## gaseous O2⁻, doublet, anion of: oxygen
ωB97X-D3(BJ) results
Hirshfeld (stockholder) charge of each O atom: -0.50 e
per-atom O Hirshfeld spin population: 0.50

## gaseous thd⁺, singlet, rearranged, cation of: the neutral radical of the 2,2,6,6-tetramethyl-3,5-heptanedionato ligand
ωB97X-D3(BJ) results
Hirshfeld (stockholder) charge of each O atom: -0.03 e